Simulation summary

Q: What does DFT (LDA) give for TiZrSrBaO<sub>6</sub> (F-43m) (remark: doubtful: it includes the strain energy of another functional's geometry)?
A: The mixing energy relative to BaSrTi<sub>2</sub>O<sub>6</sub> and BaSrZr<sub>2</sub>O<sub>6</sub> in the Fm-3m structure is -2.339 meV/atom.